DFT results

orthorhombic AuSn4(010) deposited on pyrite-type RuTe2(100) / r2SCAN+rVV10 with HSE06 band edges (remark: this method failed a lab check: a barrier's change between two metals on one substrate) / electron barrier -0.135 eV / hole barrier 0.836 eV
ScCu2 (space group I4/mmm) / DFT (r2SCAN) / density 6.42 g/cm³ / energy above competing phases -6 meV/atom / cohesive energy 4.18 eV/atom / states at Fermi level 0.36 per eV per atom
hexagonal CuS(0001) deposited on hexagonal BN(0001) / r2SCAN+rVV10 / shortest distance across 2.90 Å / interface dipole 0.503 eV
Sr2YO3 (space group Immm, No. 71) / DFT (r2SCAN) / bulk modulus 110 GPa
2L-AlS / r2SCAN+rVV10 (remark: this method failed a lab check: work of separation) / work of separation 0.228 J/m²
rhombohedral Sb(0001) deposited on L12 ScRh3(100), coincidence cell 4 / r2SCAN+rVV10 / work of separation 2.77 J/m² / shortest distance across 2.49 Å / contact potential -0.476 eV
Pd3Hf on amorphous HfO2 / r2SCAN with HSE06 band edges (remark: a learned potential made the glass; doubtful) / hole barrier 3.73 eV
Mo3Ir on top of a-SiO2 / r2SCAN with HSE06 band edges (remark: a learned potential made the glass; doubtful) / hole barrier 4.97 eV
rhombohedral TlErS2(0001) deposited on cubic GaAs(111)B / r2SCAN+rVV10 / work of separation 0.331 J/m² / shortest distance across 2.49 Å / interface dipole -2.17 eV
Y4C5 (space group Pbam, No. 55), partner: MgO(001), face: (0 0 1) / r2SCAN+rVV10 / work of adhesion to MgO(001) by r2SCAN+rVV10 0.93 J/m² / wetting ratio with MgO(001) by r2SCAN+rVV10 0.26
Cmcm ScGe2(001) on Fm-3m Cu(100), fit 2 / r2SCAN+rVV10 / work of separation 2.53 J/m² / shortest distance across 2.32 Å / contact potential -0.531 eV
I4/mmm WSi2(001) on Imm2 SrSi6N8(100) / r2SCAN+rVV10 / shortest distance across 1.74 Å / interface dipole 0.121 eV
monoclinic Mg3P2O8(011)/hexagonal WSe2(0001) interface / r2SCAN+rVV10 with HSE06 band edges / valence offset (film less substrate) -3.86 eV / conduction offset (film less substrate) 1.97 eV
rock-salt InTe(110) deposited on orthorhombic KAuO2(010), coincidence cell 2 / r2SCAN+rVV10 (remark: this method failed a lab check: work of separation) / work of separation 0.215 J/m²
tetragonal ThOTe(001) deposited on tetragonal SnO2(110) / r2SCAN+rVV10 / work of separation 0.394 J/m² / shortest distance across 2.89 Å / interface dipole -0.805 eV
fcc Ag(111) deposited on monoclinic Nb2O5(100) / r2SCAN+rVV10 with HSE06 band edges (remark: this method failed a lab check: a barrier's change between two metals on one substrate) / electron barrier 0.176 eV / hole barrier 3.93 eV